r²SCAN predicts that Sm2ErAu3Sb4 (I-42d) has a formation energy of -0.96 eV per atom.
r²SCAN gives MgAl2SiN4 (Pc) a formation energy of -1.47 eV per atom.
HSE gives rock-salt SrO (Fm-3m) a formation energy of -2.76 eV per atom. Experiment gives SrO (Fm-3m) a formation enthalpy of -592 kJ/mol (298 K).
r²SCAN predicts that TaNb2AuC2S (P3m1) has a formation energy of -0.67 eV per atom.
r2SCANh predicts that Lu15MgTi7SbO40 (P1) has a formation energy of -3.52 eV per atom.
r2SCAN+rVV10 predicts that LaZnSbTe (P-3m1) has a formation energy of -0.95 eV per atom.
r²SCAN gives Ni8IrAl8Si2 (R-3m) a formation energy of -0.65 eV per atom.
r²SCAN predicts that Ca9In2O12 (P1) has a formation energy of -2.88 eV per atom.